Calculated properties

Crystal, Space group, Method, Remark, Result
orthorhombic AlAm3S6, "Cmc21, no. 36", HSE06, -, calculated E_g (direct) 1.66 eV
cubic LiRhIn2, "Fm-3m, no. 225", r2SCAN, -, cell volume per atom 17 Å3/atom
tetragonal Ca4Ag3Au, "P4/mmm, no. 123", r2SCAN, -, B_0 44 GPa
monoclinic GaAlBi, "P21/m, no. 11", r2SCAN, -, minimum Ga–Ga interatomic distance 2.64 Å; Ga–Al nearest-neighbor distance 2.67 Å; Ga–Bi nearest-neighbor distance 2.89 Å
RaPb2(CO3)2F2, R-3m, r2SCAN+rVV10, -, heat of formation -2.2 eV atom⁻¹
tetragonal SrCo2Al9, "I41/amd, no. 141", r2SCAN, -, ω_p 2.23 eV; r.m.s. Fermi speed 2.67 ×10⁵ m/s; ρλ 28.8 ×10⁻¹⁶ Ω m²; lowest plasma frequency ω_p 1.68 eV; largest principal plasma frequency 3.05 eV; electrical resistivity times electron mean free path (ρ·λ) for transport along the best axis 16.3 ×10⁻¹⁶ Ω m²
rhombohedral Mg2Pd3Sn, "R-3m, no. 166", r2SCAN, -, Pd–Sn nearest-neighbor distance 2.60 Å; Mg–Pd nearest-neighbor distance 3.02 Å
cubic TiCoIrAl, "F-43m, no. 216", r2SCAN, -, magnitude of m_s(Co) with SOC 1.42 μ_B
tetragonal Y3MgCo2, "P4/mmm, no. 123", r2SCAN, -, small-sphere absorption in water over the 400–700 nm range 17 μm²/μm³; small-sphere absorption in water over the 700–1350 nm range 7.5 μm²/μm³
double perovskite Cs2NaBiBr6, -, r2SCAN+rVV10 shifted to the HSE06 gap, -, direct optical absorption onset E_onset at 10 μm⁻¹ 4.24 eV; α_dir(589 nm) 0.00 per μm; ideal solar cell efficiency for a 0.5 μm thick absorber with direct absorption only 0.0 %
orthorhombic Nb3Co4B7, "Cmcm, no. 63", r2SCAN, -, B_0 297 GPa
Ti4NbZn3, Pmmm, r2SCAN, -, Ti–Zn nearest-neighbor distance 2.74 Å; Ti–Nb nearest-neighbor distance 2.82 Å
spinel Na2WO4, -, r2SCAN, -, EFG tensor eigenvalue V_zz for Na 0.97 ×10²¹ V/m²; EFG asymmetry parameter η at the Na site 0.00; magnitude of C_Q(Na) 2.43 MHz; Na NQR frequency ν_NQR (highest line) 1.21 MHz; EFG tensor eigenvalue V_zz for W 0.00 ×10²¹ V/m²; EFG tensor eigenvalue V_zz for O 2.16 ×10²¹ V/m²
tetragonal LaRhIrSi2, "I-4m2, no. 119", r2SCAN, -, R at λ = 450 nm 42 %; R at λ = 550 nm 44 %; R at λ = 633 nm 46 %; R at λ = 650 nm 46 %
hexagonal Sc2Mg6Zr, "P6/mmm, no. 191", r2SCAN, -, Sc 3d contribution to N(E_F) in states per eV per Sc atom 1.53; Zr 4d contribution to N(E_F) in states per eV per Zr atom 1.77
triclinic C17H14BrNO4, "P-1, no. 2", r2SCAN+rVV10, -, mean C Bader volume 9.5 Å3; mean H Bader volume 5.8 Å3; mean O Bader volume 15.0 Å3; mean N Bader volume 14.0 Å3; mean Br Bader volume 36.5 Å3
orthorhombic LiYHf2N4, "Cmcm, no. 63", r2SCAN, -, m_e*[100] 0.24 m₀; m_e* along c 0.65 m₀; electron effective mass along [010] 0.74 m₀
Co2CrGa, Fm-3m, r2SCAN, "metallic, and in good metals electrons carry most of the heat", Wiedemann–Franz estimate of the electron thermal conductivity in PBEsol at 300 K 15 W/(m K); Pugh's ratio B/G 2.31; compressional wave velocity 6.27 km s⁻¹; v_t 3.28 km s⁻¹; v_m 3.67 km s⁻¹; Debye temperature 486 K; minimum lattice thermal conductivity 1.4 W/(m K)
orthorhombic Mg6PtIn3, "Pnnm, no. 58", r2SCAN, -, ρλ figure of merit along the worst transport axis 21.1 ×10⁻¹⁶ Ω m²
BiGa3(BO3)4, R32, r2SCAN, -, energy offset between the first and second valence bands 0.51 eV
RhIrAl2, Fm-3m, r2SCAN, "metallic, and in good metals electrons carry most of the heat", PBEsol+SOC carrier thermal conductivity LσT at 300 K 110 W/(m K); Pugh's ratio B/G 2.05; compressional wave velocity 5.94 km s⁻¹; v_t 3.23 km s⁻¹; v_m 3.60 km s⁻¹; Debye temperature 453 K; minimum lattice thermal conductivity 1.2 W/(m K)
tetragonal Ti2Ru, "I4/mmm, no. 139", r2SCAN, -, free-carrier plasma energy without interband screening 4.55 eV; minimum unscreened plasma energy over polarizations 3.14 eV; energy of the lowest plasmon mode 10.27 eV; solar absorptance α_s (opaque) 42 %; luminous transmittance of a 10 nm thick film 13 %; bandwidth of hyperbolic dispersion 0.00 eV
rhombohedral La2CoRu3, "R-3m, no. 166", r2SCAN, -, "volume dependence of the magnetic moment, ∂ln m/∂ln V 2.24; K 127 GPa"
Cs2AgLuBr6, Fm-3m, r2SCAN+rVV10, -, heat of formation -1.8 eV atom⁻¹
monoclinic Na2Li2ZrSe4, "C2/m, no. 12", HSE06, -, calculated bandgap 1.6 eV
monoclinic CuPdTe2, "C2/m, no. 12", r2SCAN, -, color coordinate L* 80; CIELAB red-green coordinate a* -2; b* 17; C* (CIELAB color) 17
GdCuAl, P-62m, r2SCAN, -, heat of formation -0.4 eV atom⁻¹
monoclinic LiPuBr5, "C2/c, no. 15", r2SCAN+U, -, mean Li Bader volume 4.0 Å3; mean Pu Bader volume 19.5 Å3; mean Br Bader volume 42.6 Å3
CsKEu2Sb2, P4mm, r2SCAN+rVV10, -, calculated E_g (direct) 0.11 eV; calculated energy gap including spin-orbit interaction 0.00 eV
K2MnSi4O10, P-1, r2SCAN+U, -, cell volume per atom 15 Å3/atom
tetragonal SrLaY2Fe, "P4/mmm, no. 123", r2SCAN, -, n(Fe 3d) per atom summed over filled states 6.9; occupied Fe 3d band centre relative to E_F -1.60 eV
trigonal RaTiTeO6, "P-31c, no. 163", r2SCAN, -, cell volume per atom 16 Å3/atom